Calculated properties

cubic Y<sub>4</sub>IrAg in F-43m; DFT-r2SCAN; average Bader volume per Y atom 20.6 Å^3; average Bader volume per Ir atom 36.7 Å^3; average Bader volume per Ag atom 33.3 Å^3